Computed values

At the DFT (PBEsol) level, a 3-atom Ni cluster on Si(111), with one H on each top Si atom (lowest form found, including any reaction with the surface) (remark: the same calculation in r2SCAN+rVV10 missed its lab check; an atom lies within the surface; includes the cost of raising sunken adatoms to the surface; it reacts with the surface, and a lower structure may well be missing) shows a binding energy per atom against isolated adatoms (positive if bound) of 0.17 eV. According to rev-vdW-DF2, an adsorbed Rh5 cluster on otherwise adsorbate-free wurtzite ZnO(10-10) (minimum-energy configuration found, non-reacted with the surface) (remark: the same calculation in r2SCAN+rVV10 missed its lab check; the intact adatom is only metastable; the flat form isn't level) has a binding energy per atom against isolated adatoms (positive if bound) of 1.59 eV and an energy to detach one atom as an isolated adatom of 2.42 eV. According to r2SCAN+rVV10, a 6-atom iron cluster supported on bare β-Si3N4(0001) (minimum-energy configuration found, non-reacted with the surface) (remark: this method missed its lab check; its magnetic state differs between methods; the surface is metastable, as it has a lower form; the flat form isn't level) has a binding energy per atom against isolated adatoms (positive if bound) of -0.37 eV, an energy per atom relative to the bulk metal of 0.42 eV, a binding energy per atom against free atoms (positive if bound) of 4.46 eV, an energy to split into adsorbed clusters of 4 and 2 atoms of -0.99 eV and an energy to split into adsorbed clusters of 3 and 3 atoms of -1.37 eV. At the r2SCAN+rVV10 level, 6-atom rhenium cluster on the (111) surface of platinum (minimum-energy configuration found, non-reacted with the surface) (remark: this method missed its lab check; the program warned about an electronic state) shows a binding energy per atom against isolated adatoms (positive if bound) of 1.24 eV, an energy to detach one atom as an isolated adatom of 1.56 eV, an energy per atom relative to the bulk metal of 1.51 eV, a binding energy per atom against free atoms (positive if bound) of 6.45 eV, an energy to split into adsorbed clusters of 4 and 2 atoms of 2.22 eV and an energy to split into adsorbed clusters of 3 and 3 atoms of 2.40 eV.